Calculated properties

C3H9Br2IO in C2/c, #15 by BEEF-vdW (remark: doubtful: the k-points may have missed a band edge, or a crossing of bands) => mean electron mass 1.82 m_e
ordered Si0.5Sn0.5 in I-4, #82, ε_biax = +0.8% in the (001) plane by PBEsol (remark: doubtful) => mean electron mass 0.12 m_e
AlGaS2Se in Cmc2_1, #36, ε_biax = +1.6% in the (010) plane by r²SCAN+D3(BJ) => mean electron mass 0.43 m_e
Cs2InCl5 in P4/mmm, #123, under uniaxial strain of +1% in the [100] direction, other dimensions fixed by PBEsol => mean electron mass 0.63 m_e
ordered Ga0.5Al0.5P0.5As0.5 in P3m1, #156 by WC => mean electron mass 0.10 m_e
ordered LiBa0.5Sr0.25Ca0.25P in C2/m, #12 by PBEsol (remark: doubtful) => mean electron mass 0.44 m_e
PbCd4S5 in R3m by r²SCAN => mean electron mass 0.26 m_e
CdZrSi2O7 in C2, -4.5% uniaxial strain along [100] by r²SCAN => mean electron mass 0.57 m_e
ordered Al0.5Ga0.5NbO4 in Cm, #8, +1% uniaxial strain parallel to [001] by GLLB-SC (remark: doubtful) => mean electron mass 1.65 m_e
BaAg2SiS3Se in P2_1, #4 by PBEsol => mean electron mass 0.20 m_e
C6H14P4O4Te2 in P-1 by LDA => mean electron mass 0.78 m_e
Cs2InH4F in P4/mmm, #123 by PBEsol => mean electron mass 0.46 m_e
C5H8F4N2O in C2/c, #15, ε_biax = +1.5% in the (001) plane by HSE06+D3(BJ) (remark: doubtful) => mean electron mass 2.28 m_e
W2MoS4Te2 in Cm, #8, -2% uniaxial strain parallel to [010] by r²SCAN+D3(BJ) => mean electron mass 0.62 m_e
C18H10Cl2O2S2 in P-1, #2, -1.2% uniaxial strain parallel to [100] by HISS (remark: doubtful) => mean electron mass 5.16 m_e
ordered In0.125Ga0.875Se0.625S0.375 in P3m1, #156, ε_biax = -4.5% in the (0001) plane by rev-vdW-DF2 => mean electron mass 0.57 m_e
KNbO3 in Amm2, #38, 5 GPa by HSE06 => mean electron mass 0.47 m_e
Cd2TiO4 in P4_322, #95 by PBEsol => mean electron mass 0.41 m_e
Al7NP3As3 in R3m, #160 by r²SCAN => mean electron mass 0.27 m_e
TeAsCl in C2/m, #12 by HSE06+D3 => mean electron mass 0.29 m_e
keatite (SiO2) in P43212, +1.5% uniaxial strain along [001], other dimensions held by r²SCAN => mean electron mass 0.53 m_e; vs experiment: SiO2 (amorphous): electron mass 0.5 m_e (film, tunnelling effective mass, thermally grown thin oxide, Fowler-Nordheim tunnelling)
ordered Ba0.25Sr0.5Ca0.25Te in P2/m, #10 by HSE06 (remark: doubtful) => mean electron mass 0.34 m_e
C4H9NO2Se in P-1, #2, under uniaxial strain of +1% in the [010] direction, other dimensions fixed by r²SCAN+D3(BJ) (remark: doubtful) => mean electron mass 2.56 m_e
C8H8N2O2 in C2/c, #15, 3 GPa by rVV10 => mean electron mass 1.56 m_e